Simulation summary

PdPt2Sn6 (space group P-3m1) by r2SCAN meta-GGA -> reflectance dip wavelength 400 nm, dip reflectance 53 %
Ba3Ga4Ge4 (space group C2/m) by r2SCAN meta-GGA -> C_abs/V of a small sphere in water (400–700 nm) 14 μm²/μm³, C_abs/V of a small sphere in water (700–1350 nm) 5.8 μm²/μm³
Ni9AlGe2 (space group P4/mmm, #123) by r2SCAN meta-GGA -> ρλ along the worst axis 36.4 ×10⁻¹⁶ Ω m², charge-current spin polarization P_j 23 %
C6H6O5S (space group P21/c) by r2SCAN+rVV10 -> Bader volume averaged over C sites 9.5 Å3, Bader volume averaged over H sites 4.3 Å3, Bader volume averaged over O sites 16.8 Å3, Bader volume averaged over S sites 14.3 Å3
PdSb2O4 (space group P4/ncc) by r2SCAN meta-GGA -> calculated band gap E_g 0.00 eV
C17H17NO (space group P21) by r2SCAN+rVV10 -> calculated rate of change of the minimum vertical gap with the natural logarithm of volume 1.65 eV, bulk modulus B 12.3 GPa
Mg4Pt2GeSi (space group P-6m2, #187) by r2SCAN meta-GGA -> formation energy per atom -0.63 eV/atom
Pu3Sb (space group Pm-3m, #221) by r2SCAN+rVV10 -> bare conduction-electron plasma energy E_p 3.18 eV, lowest bulk plasmon energy 12.37 eV, negative of the ratio of the real to the imaginary part of the permittivity at 633 nm 0.09, absorptance averaged over the solar spectrum in the opaque limit 45 %, visible transmittance T_vis at a film thickness of 10 nm 24 %, average imaginary part of the interband relative permittivity (800–2500 nm) 32